First-principles data

CsMn2PO [I4mm] by r2SCAN+rVV10 -> ΔHf -1.10 eV atom⁻¹
GdPdSn [P-62m] by DFT-PBE -> ΔHf -0.92 eV atom⁻¹
Lu6VSb2 [Cmcm] by DFT-r2SCAN -> ΔHf -0.48 eV atom⁻¹
BiRhS [P2₁3] by DFT-r2SCAN -> ΔHf -0.50 eV atom⁻¹
BaSrCa2 [P4mm] by DFT-r2SCAN -> ΔHf 0.03 eV atom⁻¹
Li₂ThGe₂ [P4/nmm], no spin by DFT-r2SCAN -> ΔHf -0.59 eV atom⁻¹
Mn₅O₉ [P2/m] by r2SCAN+U -> ΔHf -1.85 eV atom⁻¹
CaTiN₂ [R-3m] by DFT-r2SCAN -> ΔHf -1.60 eV atom⁻¹
MgTlBi [Cmcm] by r2SCAN+rVV10 -> ΔHf -0.19 eV atom⁻¹
LiCuF₄ [P2₁2₁2] by DFT-r2SCAN -> ΔHf -2.19 eV atom⁻¹
Rb2SnTe3 [C2/m] by DFT-r2SCAN -> ΔHf -0.84 eV atom⁻¹
KYS₂ [R-3m] by DFT-PBE -> ΔHf -1.92 eV atom⁻¹
PbMgGe2O6 [C2/c] by r2SCAN+rVV10 -> ΔHf -2.04 eV atom⁻¹
Hf₆CoIn [P4/mmm] by DFT-r2SCAN -> ΔHf -0.15 eV atom⁻¹
BaSrHgSn [F-43m] by DFT-r2SCAN -> ΔHf -0.74 eV atom⁻¹
lithium pertechnetate [Cmcm] by DFT-PBE -> ΔHf -1.71 eV atom⁻¹